Calculated properties

Compound & Symmetry & Theory & Elastic constant (C11) [GPa] & Elastic constant (C12) [GPa] & Elastic constant (C13) [GPa] & Elastic constant (C33) [GPa] & Elastic constant (C44) [GPa] & Elastic constant (C14) [GPa] \\
\hline
Ca3YRh8 & R3m, No. 160 & r2SCAN & 227 & 106 & 99.5 & 236 & 52.0 & -10.6 \\